Computed values

[r2SCAN-D4//ωB97X-D3(BJ)] gas-phase ion-pair formation e⁻ + InH2(NEtMe) → InH2⁻ + NEtMe⁺ (rearranged) + e⁻ (remark: not checked against measurements): minimum energy thermochemically required for the reaction at 0 K = 6.50 eV
[PBE0-D3(BJ)//ωB97X-D3(BJ)] gas-phase dissociative ionization e⁻ + Mo(MeCp)(CO)2(NO) → Mo(MeCp)(CO)2 + NO⁺ + 2 e⁻ (remark: not checked against measurements): minimum energy thermochemically required for the reaction at 0 K = 13.03 eV
[B2GP-PLYP-D3(BJ)//ωB97X-D3(BJ)] the gas-phase dissociative electron attachment e⁻ + ZnEt(OtBu) → ZnEt + OtBu⁻ (remark: not checked against measurements): minimum energy thermochemically required for the reaction at 0 K = 2.02 eV
[ωB97M-V//ωB97X-D3(BJ)] the gas-phase dissociative ionization e⁻ + Ru(allyl)I(CO) → Ru(allyl)I⁺ + CO + 2 e⁻ (remark: not checked against measurements; far from the other functionals; a ground state's spin is unsure): minimum energy thermochemically required for the reaction at 0 K = 9.63 eV
[r2SCAN-D4//ωB97X-D3(BJ)] e + AlH₂(OH₂) → H₂O + AlH₂+ + 2e (dissociative ionization, gas phase) (remark: not checked against measurements): minimum energy thermochemically required for the reaction at 0 K = 7.95 eV
[ωB97M-V//ωB97X-D3(BJ)] gas-phase dissociative electron attachment e⁻ + SiH2(NMe2)2 → SiH(NMe2)2⁻ + H (remark: not checked against measurements): minimum energy thermochemically required for the reaction at 0 K = 2.83 eV
[PBE0-D3(BJ)//ωB97X-D3(BJ)] the gas-phase dissociative ionization e⁻ + Ni(NH2)2 → Ni(NH2) + NH2⁺ + 2 e⁻ (remark: not checked against measurements): minimum energy thermochemically required for the reaction at 0 K = 14.43 eV
[ωB97M-V//ωB97X-D3(BJ)] dissociative electron ionisation of an isolated ReH molecule into Re⁺, neutral H and 2 outgoing electrons (remark: not checked against measurements): minimum energy thermochemically required for the reaction at 0 K = 10.06 eV
[PBE0-D3(BJ)//ωB97X-D3(BJ)] gas-phase DEA reaction MgClBr + e⁻ → MgCl⁻ + Br (remark: not checked against measurements): minimum energy thermochemically required for the reaction at 0 K = 2.50 eV
[r2SCAN-D4//ωB97X-D3(BJ)] O⁺ fragment ion production via e⁻ + FeO(OH) → Fe(OH) + O⁺ + 2e⁻ in the gas phase (remark: not checked against measurements; a ground state's spin is unsure): minimum energy thermochemically required for the reaction at 0 K = 18.68 eV
[PBE0-D3(BJ)//ωB97X-D3(BJ)] dissociative attachment process e + MoF₅Cl → F⁻ + MoF₄Cl in the gas phase (remark: not checked against measurements): minimum energy thermochemically required for the reaction at 0 K = 0.08 eV
[B2GP-PLYP-D3(BJ)//ωB97X-D3(BJ)] gas-phase ion-pair dissociation e⁻ + RhHCl₂ → RhCl₂⁺ + H⁻ + e⁻ (remark: not checked against measurements; a ground state's spin is unsure): minimum energy thermochemically required for the reaction at 0 K = 11.72 eV
[ωB97M-V//ωB97X-D3(BJ)] gas-phase dissociative ionization e⁻ + AlH3(OMe2) → AlH3⁺ + Me2O + 2 e⁻ (remark: not checked against measurements): minimum energy thermochemically required for the reaction at 0 K = 11.34 eV
[B2GP-PLYP-D3(BJ)//ωB97X-D3(BJ)] gas-phase dissociative electron attachment e⁻ + RhCp(CO)(OH2) → RhCp(OH2)⁻ (as loosely held pieces) + CO (remark: not checked against measurements): minimum energy thermochemically required for the reaction at 0 K = 2.08 eV
[ωB97M-V//ωB97X-D3(BJ)] gas-phase dissociative ionization e⁻ + InCl2(StBu) → InCl2⁺ + StBu + 2 e⁻ (remark: not checked against measurements): minimum energy thermochemically required for the reaction at 0 K = 11.03 eV
[PBE0-D3(BJ)//ωB97X-D3(BJ)] the gas-phase dissociative ionization e⁻ + GeHMeCl → GeHMe + Cl⁺ + 2 e⁻ (remark: not checked against measurements): minimum energy thermochemically required for the reaction at 0 K = 16.19 eV
[PBE0-D3(BJ)//ωB97X-D3(BJ)] gas-phase dissociative electron attachment e⁻ + GaMe → Ga⁻ + CH3 (remark: not checked against measurements; an atom's spin-orbit lowering may be too small): minimum energy thermochemically required for the reaction at 0 K = 2.27 eV
[B2GP-PLYP-D3(BJ)//ωB97X-D3(BJ)] gas-phase ion-pair formation e⁻ + Mo(NtBu)2H → Mo(NtBu)2⁺ + H⁻ + e⁻ (remark: not checked against measurements; spin-contaminated): minimum energy thermochemically required for the reaction at 0 K = 9.14 eV
[B2GP-PLYP-D3(BJ)//ωB97X-D3(BJ)] dissociative electron ionisation of an isolated SiO molecule into Si⁺, neutral O and 2 outgoing electrons (remark: not checked against measurements): minimum energy thermochemically required for the reaction at 0 K = 16.11 eV
[B2GP-PLYP-D3(BJ)//ωB97X-D3(BJ)] gas-phase ion-pair formation e⁻ + GeMe2F2 → GeMe2F⁺ + F⁻ + e⁻ (remark: not checked against measurements): minimum energy thermochemically required for the reaction at 0 K = 9.37 eV
[r2SCAN-D4//ωB97X-D3(BJ)] gas-phase ion-pair process e⁻ + ZrCl₃(NCO) → ZrCl₃⁺ + NCO⁻ + e⁻ (remark: not checked against measurements): minimum energy thermochemically required for the reaction at 0 K = 9.39 eV
[B2GP-PLYP-D3(BJ)//ωB97X-D3(BJ)] gas-phase ion-pair dissociation e⁻ + BrNO → NO⁺ + Br⁻ + e⁻ (remark: not checked against measurements): minimum energy thermochemically required for the reaction at 0 K = 7.16 eV
[ωB97M-V//ωB97X-D3(BJ)] the gas-phase ion-pair formation e⁻ + GaBr3(PMe3) → GaBr3⁻ + PMe3⁺ + e⁻ (remark: not checked against measurements): minimum energy thermochemically required for the reaction at 0 K = 7.26 eV
[r2SCAN-D4//ωB97X-D3(BJ)] the gas-phase dissociative electron attachment e⁻ + TaO2Br → TaO2 + Br⁻ (remark: not checked against measurements): minimum energy thermochemically required for the reaction at 0 K = 0.64 eV